DFT results

Q: What does PET-OMAD-S (machine-learned potential) give for TiRuIrAl in F-43m?
A: The Voigt–Reuss–Hill shear modulus is 124.9 GPa, the E_Hill is 315.3 GPa, the c11 is 387.8 GPa, the c12 is 137.1 GPa, the c44 is 124.7 GPa and the Poisson's ratio (Hill) is 0.262.